Simulation summary

FrBaCl3 (space group No. 140), start: PBE by G0W0 from PBE → smallest direct G0W0 gap (PBE starting point) 7.43 eV, Eg^dir − Eg (G₀W₀, PBE starting point) 0.00 eV